r2SCAN gives TiAu6In2 in C2/m an average Bader charge of Ti of 1.58 e, an average Bader charge of Au of -0.55 e and an average Bader charge of In of 0.88 e. r2SCAN+rVV10 predicts that C34H26F2N10O4Pd in P-1 has an average Bader charge of Pd of 0.83 e, an average Bader charge of C of 0.15 e, an average Bader charge of O of -0.52 e, an average Bader charge of N of -0.48 e, an average Bader charge of H of 0.09 e and an average Bader charge of F of -0.69 e. r2SCAN gives orthorhombic ZnIr2RhMg2Y3 in Amm2 an average Bader charge of Y of 1.65 e, an average Bader charge of Mg of 1.45 e, an average Bader charge of Rh of -2.56 e, an average Bader charge of Ir of -2.57 e and an average Bader charge of Zn of -0.14 e. r2SCAN predicts that orthorhombic Rh3NiLa4 in Pmm2 has an average Bader charge of La of 1.26 e, an average Bader charge of Ni of -1.00 e and an average Bader charge of Rh of -1.35 e. r2SCAN+rVV10 gives triclinic Os2Ag5Cl12 in P-1 an average Bader charge of Ag of 0.63 e, an average Bader charge of Os of 1.20 e and an average Bader charge of Cl of -0.46 e. r2SCAN predicts that monoclinic AgLa2C2 in C2/c has an average Bader charge of La of 1.60 e, an average Bader charge of Ag of -0.98 e and an average Bader charge of C of -1.11 e. r2SCAN gives monoclinic Co6Ge5 in C2/m an average Bader charge of Co of -0.06 e and an average Bader charge of Ge of 0.08 e. r2SCAN predicts that tetragonal Rh4ZrCa2As3 in P-4m2 has an average Bader charge of Ca of 1.40 e, an average Bader charge of Zr of 1.53 e, an average Bader charge of Rh of -0.70 e and an average Bader charge of As of -0.52 e.